Simulation summary

At the r2SCAN+rVV10 level, Na₂Ti₂As₂O (I4/mmm) shows a magnetization M of 0.00 μB per atom.
At the r2SCAN+rVV10 level, Li₃SeF (Pm3̄m) shows a magnetization M of 0.00 μB per atom.
According to r²SCAN, Mg₂SiC₂ (I4̄2d) has a magnetization M of 0.00 μB per atom.
According to r²SCAN, NaAlBr₄ (sodium aluminum bromide) (I4₁/a) has a magnetization M of 0.00 μB per atom.
According to r2SCAN+rVV10, CsNbSe2S (Cmc21) has a magnetization M of 0.00 μB per atom.
At the r²SCAN level, monoclinic strontium metaniobate shows a magnetization M of 0.00 μB per atom.
According to r²SCAN, SrYCuSe3 (Cmcm) has a magnetization M of 0.00 μB per atom.
At the vdW-DF3-opt2 level, BiTeCl (bismuth tellurium chloride) (P6₃mc) shows a magnetization M of 0.00 μB per atom.